r2SCAN predicts that HfW2N4 in Pnnm, No. 58 has a bulk modulus of 280 GPa.

PBEsol predicts that Ir2Pt4InSn in P4/mmm, No. 123 has a density of 18.48 g/cm³, an energy above competing phases of 143 meV/atom and a states at Fermi level of 0.65 per eV per atom.

r2SCAN gives the (011) surface of Ti4GeSi3 in P21/m a surface energy of 1.88 J/m².

r2SCAN predicts that LiHf2ZrN4 in P4/mmm has a width of the clear window above the lowest plasmon of 0.64 eV, a width of the hyperbolic range of photon energy of 0.00 eV, a chroma C* of 24, a lightness L* of 39, a redness a* of -8 and a yellowness b* of -23.

r2SCAN+DMFT at 600 K with a fixed double counting, paramagnetic, with an assumed rate for phonons gives CoNi3 in P-6m2, No. 187 (double counting: fixed, bands: r2scan, kelvin: 600) a resistivity at 600 K by DMFT of 37 μΩ cm and a Seebeck coefficient at 600 K by DMFT of 0.0 μV/K.

r2SCAN gives CsCl-type TaW a bulk modulus of 258 GPa.

r2SCAN predicts that BaSc2Si2O8 in R-3, No. 148 has a formation energy of -3.35 eV per atom.

r2SCAN, with independent particles predicts that CaDy3Ni6P6O2 in Pmma, No. 51 has a film's extinction coefficient k at 193 nm of 1.44 and a film's refractive index n at 193 nm of 2.17.

r2SCAN predicts that HgGaAlSiAs4 in I-4, No. 82 has a formation energy of -0.26 eV per atom.

isotropic Eliashberg theory in r2SCAN gives Ta2Nb2In in I4/mmm, No. 139 a superconducting temperature by isotropic Eliashberg theory of 1.9 K.

strained cells' levels (r2SCAN, without spin-orbit coupling) gives Ag2MgGeSe4 in I-42m, No. 121 (temperature: 900, bands: hse06, carriers: holes, doping: 19) a holes' deformation potential of 1.8 eV.

HSE06 with spin-orbit coupling where it matters, at 300 K predicts that Sr4Sb2Se in Cc (carriers: both) has a density-of-states mass of the electrons in HSE06 of 0.32 mₑ and a density-of-states mass of the holes in HSE06 of 0.41 mₑ.

r2SCAN, from the optical spectrum predicts that Rb3AgAu3 in Cmcm, No. 63 (wavelength: 1064, thickness: 10) has a plasma energy of the free electrons of 3.39 eV.

r2SCAN gives Na2PtIn in F-43m a volume of 19.6 Å³ per atom.

ensemble Monte Carlo (on r2SCAN's valleys corrected by HSE06) predicts that GaSeCl in P3m1 (bands: hse06, direction: fastest, kelvin: 300, field: 100, length: 50) has a maximum drift velocity of electrons of 1.32 10⁷ cm/s, a field at which electrons reach 90% of their maximum velocity of 53 kV/cm, a field at the electrons' peak velocity of 69 kV/cm, a fall of the electrons' velocity between the field of its maximum and twice that field of 26 %, a drift velocity of electrons at 100 kV/cm of 1.15 10⁷ cm/s and a mean energy of electrons at 100 kV/cm of 0.421 eV.

r2SCAN gives Sn4S5 in I4/m, No. 87 a net magnetic moment of 0.00 μB per atom.